KNaSmTaO<sub>5</sub>(100) surface (#129), 5.7 Å thick layer by PBEsol => magnetic moment 0.6 μB per atom